| compound | system | theory | remark | result |
|---|---|---|---|---|
| amorphous In-Zn oxide (In:Zn = 1:1) | O atom (of a hydroxyl; neighbours In at 2.20 Å (which has 4 O), In at 2.24 Å (6 O), In at 2.27 Å (5 O); H at 1.007 Å; 1.01 Å from the defect) at interstitial H (charge -1; as a hydroxyl; nearest metals Zn at 2.3 Å, In at 2.5 Å, In at 2.6 Å, In at 2.8 Å and In at 2.8 Å) | LAK on r2SCAN geometries | such values missed their lab check; a learned potential made the glass; metals trap two of the electrons, and in HSE06 such forms are almost never as stable as charge +1; includes a lasting rearrangement of the glass | nuclear quadrupole coupling constant C_Q of ¹⁷O -4.36 MHz; electric-field-gradient (EFG) asymmetry η 0.47 |
| low-density amorphous InGaZnO₄ (4.75 g/cm³) | O atom (neighbours In at 2.09 Å (which has 5 O), In at 2.12 Å (5 O), In at 2.15 Å (4 O); 2.46 Å from the defect) at an O vacancy (charge 0; the missing O was bonded to 3 In; nearest metals In at 1.7 Å, In at 1.9 Å, In at 2.0 Å, Zn at 3.1 Å and Zn at 3.4 Å) | HSE06 on r2SCAN geometries | such values missed their lab check; a learned potential made the glass | nuclear quadrupole coupling constant C_Q of ¹⁷O 3.87 MHz; electric-field-gradient (EFG) asymmetry η 0.67 |
| amorphous oxide of Ga and Zn in the atomic ratio 1:1 | O atom (bonded to 2 Ga and 1 Zn; 2.57 Å from the defect) at an O vacancy (charge 0; the missing O was bonded to 2 Ga and 2 Zn; nearest metals Zn at 1.7 Å, Ga at 1.8 Å, Ga at 1.8 Å, Zn at 2.6 Å and Zn at 3.1 Å) | DFT-r2SCAN | such values missed their lab check; a learned potential made the glass | nuclear quadrupole coupling constant C_Q of ¹⁷O 5.93 MHz; electric-field-gradient (EFG) asymmetry η 0.78 |
| amorphous phase of In-Ga-Zn-O with 2:2:1 cation stoichiometry | O atom (bonded to 1 In, 1 Ga and 1 Zn at 1.88 to 2.06 Å), non-defective cell, melt-quench realization 4 | DFT-r2SCAN | such values missed their lab check; a learned potential made the glass | nuclear quadrupole coupling constant C_Q of ¹⁷O 4.81 MHz; electric-field-gradient (EFG) asymmetry η 0.55 |
| amorphous oxide of In and Zn in the atomic ratio 1:2 | O atom (bonded to 1 In and 2 Zn; 2.53 Å from the defect) at an O vacancy holding two H (charge 0; as two H on metals; the missing O was bonded to 4 In; nearest metals In at 2.3 Å, In at 2.6 Å, In at 2.6 Å, In at 2.8 Å and Zn at 3.0 Å) | DFT-r2SCAN | such values missed their lab check; a learned potential made the glass | nuclear quadrupole coupling constant C_Q of ¹⁷O 4.17 MHz; electric-field-gradient (EFG) asymmetry η 0.47 |
| amorphous oxide of In and Ga in the atomic ratio 3:1 | O atom (bonded to 2 In and 1 Ga at 1.82 to 2.10 Å), non-defective cell, melt-quench realization 2 | LAK on r2SCAN geometries | such values missed their lab check; a learned potential made the glass | nuclear quadrupole coupling constant C_Q of ¹⁷O 4.39 MHz |
| amorphous Ga-Zn oxide (Ga:Zn = 5:1) | O atom (bonded to 1 Ga and 3 Zn; 2.65 Å from the defect) at an O vacancy (charge 0; the missing O was bonded to 2 Ga and 2 Zn; nearest metals Ga at 1.5 Å, Ga at 1.7 Å, Zn at 2.5 Å, Zn at 2.6 Å and Ga at 3.3 Å) | DFT-r2SCAN | such values missed their lab check; a learned potential made the glass | nuclear quadrupole coupling constant C_Q of ¹⁷O 2.57 MHz; electric-field-gradient (EFG) asymmetry η 0.59 |
| amorphous oxide of In and Zn in the atomic ratio 1:3 | O atom (bonded to 1 In and 3 Zn; 3.49 Å from the defect) at an O vacancy (charge +2; the missing O was bonded to 2 In and 2 Zn; nearest metals Zn at 1.8 Å, Zn at 2.4 Å, In at 2.6 Å, Zn at 2.6 Å and In at 2.7 Å) | DFT-r2SCAN | such values missed their lab check; a learned potential made the glass | nuclear quadrupole coupling constant C_Q of ¹⁷O -2.28 MHz; electric-field-gradient (EFG) asymmetry η 0.79 |
| amorphous oxide of Ga and Zn in the atomic ratio 2:1 | O atom (bonded to 2 Ga and 1 Zn; 3.74 Å from the defect) at interstitial H (charge -1; as a hydroxyl; nearest metals Ga at 2.5 Å, Ga at 2.5 Å, Zn at 2.6 Å, Zn at 2.7 Å and Ga at 3.1 Å) | HSE06 on r2SCAN geometries | such values missed their lab check; a learned potential made the glass; metals trap two of the electrons, and in HSE06 such forms are almost never as stable as charge +1; includes a lasting rearrangement of the glass | nuclear quadrupole coupling constant C_Q of ¹⁷O 6.20 MHz |
| amorphous phase of In-Ga-Zn-O with 3:1:1 cation stoichiometry | O atom (bonded to 2 In, 1 Ga and 1 Zn; 2.73 Å from the defect) at an O vacancy (charge +2; the missing O was bonded to 1 In and 2 Ga; nearest metals Ga at 2.0 Å, In at 2.1 Å, Ga at 2.3 Å, Zn at 2.7 Å and In at 3.4 Å) | HSE06 on r2SCAN geometries | such values missed their lab check; a learned potential made the glass | nuclear quadrupole coupling constant C_Q of ¹⁷O -3.78 MHz |
| amorphous phase of In-Ga-Zn-O with 2:1:1 cation stoichiometry | O atom (bonded to 2 In and 1 Ga; to 2 In, 1 Ga and 1 Zn without the defect; 3.84 Å from the defect) at interstitial H (charge +1; as a hydroxyl; nearest metals In at 2.6 Å, Ga at 2.6 Å, In at 2.6 Å, Ga at 2.6 Å and In at 2.9 Å) | HSE06 on r2SCAN geometries | such values missed their lab check; a learned potential made the glass; includes a lasting rearrangement of the glass | nuclear quadrupole coupling constant C_Q of ¹⁷O 5.84 MHz |
| amorphous oxide of In and Ga in the atomic ratio 1:2 | O atom (bonded to 1 In and 2 Ga; 2.76 Å from the defect) at an O vacancy holding one H (charge +1; as H on metal; the missing O was bonded to 1 In and 3 Ga; nearest metals Ga at 2.1 Å, Ga at 2.1 Å, In at 2.2 Å, Ga at 2.4 Å and Ga at 3.2 Å) | LAK on r2SCAN geometries | such values missed their lab check; a learned potential made the glass | nuclear quadrupole coupling constant C_Q of ¹⁷O 4.86 MHz |
| amorphous In-Ga-Zn oxide (In:Ga:Zn = 4:1:1) | O atom (bonded to 2 In and 2 Ga; 2.93 Å from the defect) at an O vacancy holding one H (charge -1; as H on metal; the missing O was bonded to 3 In and 1 Zn; nearest metals Ga at 1.7 Å, In at 1.7 Å, In at 2.5 Å, In at 2.9 Å and Zn at 3.2 Å) | LAK on r2SCAN geometries | such values missed their lab check; a learned potential made the glass; metals trap two of the electrons, and in HSE06 such forms are almost never as stable as charge +1 | nuclear quadrupole coupling constant C_Q of ¹⁷O 3.36 MHz |
| amorphous In-Ga-Zn oxide (In:Ga:Zn = 3:1:2) | O atom (bonded to 3 In and 1 Zn at 2.01 to 2.33 Å), defect-free, quenched sample 1 | DFT-r2SCAN | such values missed their lab check; a learned potential made the glass | nuclear quadrupole coupling constant C_Q of ¹⁷O 3.89 MHz; electric-field-gradient (EFG) asymmetry η 0.74 |
| amorphous Ga2O3 | O atom (bonded to 3 Ga at 1.81 to 2.05 Å), defect-free, quenched sample 3 | DFT-r2SCAN | such values missed their lab check; a learned potential made the glass | nuclear quadrupole coupling constant C_Q of ¹⁷O 4.93 MHz; electric-field-gradient (EFG) asymmetry η 0.30 |
| amorphous oxide of In and Ga in the atomic ratio 1:5 | O atom (bonded to 2 In and 1 Ga; 2.83 Å from the defect) at an O vacancy (charge 0; the missing O was bonded to 3 Ga; nearest metals Ga at 1.5 Å, Ga at 1.6 Å, Ga at 2.2 Å, Ga at 3.5 Å and Ga at 3.9 Å) | DFT-r2SCAN | such values missed their lab check; a learned potential made the glass | nuclear quadrupole coupling constant C_Q of ¹⁷O 5.69 MHz; electric-field-gradient (EFG) asymmetry η 0.45 |
| amorphous phase of In-Ga-Zn-O with 2:1:2 cation stoichiometry | O atom (bonded to 3 In and 1 Ga at 2.09 to 2.27 Å), non-defective cell, melt-quench realization 1 | HSE06 on r2SCAN geometries | such values missed their lab check; a learned potential made the glass | nuclear quadrupole coupling constant C_Q of ¹⁷O 4.09 MHz |
| amorphous phase of In-Ga-Zn-O with 4:2:3 cation stoichiometry | O atom (bonded to 3 In; 2.97 Å from the defect) at interstitial H (charge +1; as a hydroxyl; nearest metals Zn at 2.5 Å, In at 2.6 Å, In at 2.9 Å, In at 3.1 Å and Ga at 3.2 Å) | LAK on r2SCAN geometries | such values missed their lab check; a learned potential made the glass | nuclear quadrupole coupling constant C_Q of ¹⁷O 5.99 MHz |
| amorphous phase of In-Ga-Zn-O with 1:1:4 cation stoichiometry | O atom (bonded to 2 In and 1 Zn; to 2 In and 2 Zn without the defect; 2.97 Å from the defect) at interstitial H (charge +1; as a hydroxyl; nearest metals Zn at 2.3 Å, Ga at 2.5 Å, Zn at 2.5 Å, In at 2.6 Å and Zn at 2.9 Å) | DFT-r2SCAN | such values missed their lab check; a learned potential made the glass; includes a lasting rearrangement of the glass | nuclear quadrupole coupling constant C_Q of ¹⁷O -3.02 MHz; electric-field-gradient (EFG) asymmetry η 0.86 |
| amorphous oxide of In and Zn in the atomic ratio 1:5 | O atom (neighbours Zn at 1.97 Å (which has 4 O), Zn at 2.03 Å (5 O), In at 2.21 Å (6 O), In at 2.22 Å (6 O); 3.74 Å from the defect) at an O vacancy (charge +2; the missing O was bonded to 3 In; nearest metals In at 2.1 Å, In at 2.3 Å, In at 2.9 Å, Zn at 2.9 Å and Zn at 3.1 Å) | LAK on r2SCAN geometries | such values missed their lab check; a learned potential made the glass; includes a lasting rearrangement of the glass | nuclear quadrupole coupling constant C_Q of ¹⁷O -2.52 MHz; electric-field-gradient (EFG) asymmetry η 0.40 |
| amorphous phase of In-Ga-Zn-O with 1:3:6 cation stoichiometry | O atom (bonded to 1 In and 2 Zn; to 1 In and 3 Zn without the defect; 3.45 Å from the defect) at interstitial H (charge -1; as H on metal; nearest metals Zn at 1.7 Å, In at 1.8 Å, In at 2.7 Å, Zn at 3.3 Å and In at 3.4 Å) | HSE06 on r2SCAN geometries | such values missed their lab check; a learned potential made the glass; usually not the lowest form at this charge | nuclear quadrupole coupling constant C_Q of ¹⁷O 4.97 MHz |
| amorphous phase of In-Ga-Zn-O with 1:3:2 cation stoichiometry | O atom (bonded to 2 In, 1 Ga and 1 Zn; 3.23 Å from the defect) at an O vacancy holding two H (charge +2; as one H on metal and a hydroxyl; the missing O was bonded to 2 In, 1 Ga and 1 Zn; nearest metals Ga at 1.7 Å, In at 2.2 Å, Zn at 2.6 Å, In at 2.7 Å and Ga at 3.7 Å) | DFT-r2SCAN | such values missed their lab check; a learned potential made the glass | nuclear quadrupole coupling constant C_Q of ¹⁷O -2.75 MHz; electric-field-gradient (EFG) asymmetry η 0.14 |
| amorphous In-Zn oxide (In:Zn = 2:1) | O atom (bonded to 2 In and 2 Zn; 2.85 Å from the defect) at interstitial H (charge -1; as a hydroxyl; nearest metals Zn at 2.6 Å, In at 2.7 Å, In at 2.8 Å, Zn at 2.9 Å and In at 3.1 Å) | DFT-r2SCAN | such values missed their lab check; a learned potential made the glass; it may ionize in a larger cell; metals trap two of the electrons, and in HSE06 such forms are almost never as stable as charge +1 | nuclear quadrupole coupling constant C_Q of ¹⁷O 1.20 MHz; electric-field-gradient (EFG) asymmetry η 0.32 |
| amorphous In2O3 | O atom (bonded to 4 In at 2.09 to 2.33 Å), defect-free, quenched sample 3 | r2SCAN with semicore states | such values missed their lab check; a learned potential made the glass | nuclear quadrupole coupling constant C_Q of ¹⁷O -1.55 MHz |
| amorphous In-Ga-Zn oxide (In:Ga:Zn = 3:2:1) | O atom (bonded to 1 In, 1 Ga and 1 Zn; 3.27 Å from the defect) at an O vacancy holding two H (charge +2; as one H on metal and a hydroxyl; the missing O was bonded to 2 In and 1 Zn; nearest metals In at 1.9 Å, Zn at 2.3 Å, In at 2.6 Å, Ga at 2.9 Å and Ga at 3.3 Å) | LAK on r2SCAN geometries | such values missed their lab check; a learned potential made the glass | nuclear quadrupole coupling constant C_Q of ¹⁷O 5.69 MHz |